[PBEsol] NbTi3Si4 (Pmmm) (remark: without LO-TO splitting): ω_max(Γ) = 398 cm-1